Calculations on Cs2NpO4(O2) in Immm with r2SCAN shifted to the HSE06 gap yield a computed onset above band gap of 0.01 eV, an onset of direct absorption at 10 per μm of 3.90 eV, a direct absorption at 589 nm of 0.00 per μm and an efficiency of an ideal solar cell 0.5 μm thick by direct absorption of 3.0 %.
With r2SCAN+rVV10 shifted to the HSE06 gap, we obtain for Eu4BiI5 in C2/m a computed onset above band gap of 0.05 eV, an onset of direct absorption at 10 per μm of 2.66 eV, a direct absorption at 589 nm of 8.5 per μm and an efficiency of an ideal solar cell 0.5 μm thick by direct absorption of 30.2 %.
With r2SCAN+rVV10 shifted to the HSE06 gap, we obtain for monoclinic VSb<sub>2</sub>Se<sub>4</sub> in C2/m, monoclinic a computed onset above band gap of 0.20 eV, an onset of direct absorption at 10 per μm of 1.92 eV, a direct absorption at 589 nm of 13 per μm and an efficiency of an ideal solar cell 0.5 μm thick by direct absorption of 27.8 %.
Calculations on WTe2 in P-6m2 with r2SCAN+rVV10 shifted to the HSE06 gap yield a computed onset above band gap of 0.03 eV, an onset of direct absorption at 10 per μm of 1.49 eV, a direct absorption at 589 nm of 19 per μm and an efficiency of an ideal solar cell 0.5 μm thick by direct absorption of 32.4 %.
With r2SCAN+rVV10 shifted to the HSE06 gap, we obtain for orthorhombic Ba<sub>2</sub>CuPaS<sub>5</sub> in Cmc2<sub>1</sub>, orthorhombic a computed onset above band gap of 0.14 eV, an onset of direct absorption at 10 per μm of 2.67 eV, a direct absorption at 589 nm of 6.2 per μm and an efficiency of an ideal solar cell 0.5 μm thick by direct absorption of 29.4 %.
With r2SCAN+rVV10 shifted to the HSE06 gap, we obtain for trigonal KTlCdBr<sub>6</sub> in P312, trigonal a computed onset above band gap of 0.14 eV, an onset of direct absorption at 10 per μm of 3.20 eV, a direct absorption at 589 nm of 0.00 per μm and an efficiency of an ideal solar cell 0.5 μm thick by direct absorption of 7.8 %.
Calculations on orthorhombic GdPS in Pnma, orthorhombic with r2SCAN shifted to the HSE06 gap yield a computed onset above band gap of 0.56 eV, an onset of direct absorption at 10 per μm of 2.54 eV, a direct absorption at 589 nm of 6.6 per μm and an efficiency of an ideal solar cell 0.5 μm thick by direct absorption of 20.2 %.
With r2SCAN+rVV10 shifted to the HSE06 gap, we obtain for monoclinic Na<sub>4</sub>MgSi<sub>2</sub>Te<sub>6</sub> in C2, monoclinic a computed onset above band gap of 0.17 eV, an onset of direct absorption at 10 per μm of 3.09 eV, a direct absorption at 589 nm of 0.00 per μm and an efficiency of an ideal solar cell 0.5 μm thick by direct absorption of 7.8 %.